DFT results

When V2FeBaNa2O8 (#12) is calculated with r²SCAN+U, the electron effective mass along b is 1.6 m_0, the electron effective mass at 9° from the normal to the bc plane is 7.9 m_0 and the electron effective mass at 9° from the c axis is 13 m_0.
When In12AgLa4 (#229) is calculated with r²SCAN, the orbital-resolved DOS at EF for La 5d (eV⁻¹ per La atom) is 0.56, the orbital-resolved DOS at EF for La 4f (eV⁻¹ per La atom) is 0.15, the orbital-resolved DOS at EF for Ag 4d (eV⁻¹ per Ag atom) is 0.072, the orbital-resolved DOS at EF for In 5s (eV⁻¹ per In atom) is 0.091 and the orbital-resolved DOS at EF for In 5p (eV⁻¹ per In atom) is 0.27.